We ran r²SCAN on SrGa2Ge2 (Pnma) and found that its unscreened Drude plasma energy is 2.01 eV, its lowest principal unscreened plasma frequency is 1.35 eV, its lowest plasmon excitation energy is 13.51 eV, its solar-weighted absorptance of an optically thick sample is 50 %, its T_vis of a 10 nm film is 13 % and its spectral width of the indefinite-permittivity range is 0.02 eV.
When Zr2Rh3Zn (No. 164) is calculated with r²SCAN, the unscreened Drude plasma energy is 3.61 eV, the lowest principal unscreened plasma frequency is 3.53 eV, the lowest plasmon excitation energy is 13.25 eV, the solar-weighted absorptance of an optically thick sample is 48 %, the T_vis of a 10 nm film is 31 % and the spectral width of the indefinite-permittivity range is 0.00 eV.
When MnCoCuGa (No. 216) is calculated with r²SCAN, the unscreened Drude plasma energy is 6.64 eV, the lowest plasmon excitation energy is 15.03 eV, the localized surface plasmon resonance quality factor −ε1/ε2 at 633 nm is 0.30, the solar-weighted absorptance of an optically thick sample is 39 %, the T_vis of a 10 nm film is 35 % and the average interband dielectric loss factor ε″ over the 800–2500 nm band is 14.
We ran r²SCAN on TaAlB (No. 63) and found that its unscreened Drude plasma energy is 5.13 eV, its lowest principal unscreened plasma frequency is 3.03 eV, its lowest plasmon excitation energy is 21.02 eV, its solar-weighted absorptance of an optically thick sample is 49 %, its T_vis of a 10 nm film is 29 % and its spectral width of the indefinite-permittivity range is 0.06 eV.
When TiNbRhAu (No. 99) is calculated with r²SCAN, the unscreened Drude plasma energy is 5.30 eV, the lowest principal unscreened plasma frequency is 4.45 eV, the lowest plasmon excitation energy is 11.83 eV, the localized surface plasmon resonance quality factor −ε1/ε2 at 633 nm is 0.24, the solar-weighted absorptance of an optically thick sample is 36 % and the T_vis of a 10 nm film is 21 %.
We ran r²SCAN on HoCuSi (P63/mmc) and found that its unscreened Drude plasma energy is 2.98 eV, its lowest principal unscreened plasma frequency is 2.18 eV, its lowest plasmon excitation energy is 15.41 eV, its localized surface plasmon resonance quality factor −ε1/ε2 at 633 nm is 0.57, its solar-weighted absorptance of an optically thick sample is 45 % and its T_vis of a 10 nm film is 41 %.
We ran r²SCAN on ScZnAl2 (No. 123) and found that its unscreened Drude plasma energy is 5.61 eV, its lowest principal unscreened plasma frequency is 5.51 eV, its lowest plasmon excitation energy is 15.08 eV, its solar-weighted absorptance of an optically thick sample is 41 %, its T_vis of a 10 nm film is 15 % and its spectral width of the indefinite-permittivity range is 0.00 eV.
We ran r²SCAN on Ca2Pt4CuAs3 (P-4m2) and found that its unscreened Drude plasma energy is 4.24 eV, its lowest principal unscreened plasma frequency is 3.48 eV, its lowest plasmon excitation energy is 14.37 eV, its solar-weighted absorptance of an optically thick sample is 48 %, its T_vis of a 10 nm film is 34 % and its spectral width of the indefinite-permittivity range is 0.00 eV.
We ran r²SCAN on Hf2MnRh (No. 123) and found that its unscreened Drude plasma energy is 4.39 eV, its lowest principal unscreened plasma frequency is 3.78 eV, its lowest plasmon excitation energy is 13.53 eV, its solar-weighted absorptance of an optically thick sample is 45 %, its T_vis of a 10 nm film is 17 % and its spectral width of the indefinite-permittivity range is 0.00 eV.
We ran r²SCAN on Sc4PSe3 (No. 65) and found that its unscreened Drude plasma energy is 3.68 eV, its lowest principal unscreened plasma frequency is 3.26 eV, its lowest plasmon excitation energy is 18.21 eV, its localized surface plasmon resonance quality factor −ε1/ε2 at 633 nm is 0.04, its solar-weighted absorptance of an optically thick sample is 54 % and its T_vis of a 10 nm film is 69 %.
When Y8Si3PS4 (No. 166) is calculated with r²SCAN, the unscreened Drude plasma energy is 2.91 eV, the lowest principal unscreened plasma frequency is 2.82 eV, the lowest plasmon excitation energy is 16.50 eV, the solar-weighted absorptance of an optically thick sample is 63 %, the T_vis of a 10 nm film is 44 % and the spectral width of the indefinite-permittivity range is 0.00 eV.
When Cu3GeSe4 (No. 121) is calculated with r²SCAN, the unscreened Drude plasma energy is 3.01 eV, the lowest plasmon excitation energy is 17.04 eV, the solar-weighted absorptance of an optically thick sample is 68 %, the T_vis of a 10 nm film is 63 %, the spectral width of the indefinite-permittivity range is 0.00 eV and the average interband dielectric loss factor ε″ over the 800–2500 nm band is 6.6.
We ran r²SCAN on Ca3Pd2Ag (No. 123) and found that its unscreened Drude plasma energy is 5.08 eV, its lowest principal unscreened plasma frequency is 4.86 eV, its lowest plasmon excitation energy is 10.09 eV, its localized surface plasmon resonance quality factor −ε1/ε2 at 633 nm is 1.8, its solar-weighted absorptance of an optically thick sample is 29 % and its T_vis of a 10 nm film is 50 %.
When MgIr5Ga4 (No. 123) is calculated with r²SCAN, the unscreened Drude plasma energy is 5.06 eV, the lowest principal unscreened plasma frequency is 4.59 eV, the lowest plasmon excitation energy is 19.85 eV, the solar-weighted absorptance of an optically thick sample is 46 %, the T_vis of a 10 nm film is 29 % and the spectral width of the indefinite-permittivity range is 0.00 eV.
We ran r²SCAN on Y2RhIrGa2 (No. 26) and found that its unscreened Drude plasma energy is 2.87 eV, its lowest principal unscreened plasma frequency is 2.48 eV, its lowest plasmon excitation energy is 14.67 eV, its solar-weighted absorptance of an optically thick sample is 47 %, its T_vis of a 10 nm film is 24 % and its spectral width of the indefinite-permittivity range is 0.00 eV.
When La2ScIr4Si3 (No. 115) is calculated with r²SCAN, the unscreened Drude plasma energy is 3.44 eV, the lowest principal unscreened plasma frequency is 3.08 eV, the lowest plasmon excitation energy is 15.99 eV, the solar-weighted absorptance of an optically thick sample is 52 %, the T_vis of a 10 nm film is 30 % and the spectral width of the indefinite-permittivity range is 0.00 eV.